rVV10 gives FePdPt2 (#123) (remark: doubtful: it includes the strain energy of another functional's geometry) a mixing energy relative to FePt3 and FePd3 in the Pm-3m structure of -9.635 meV atom⁻¹.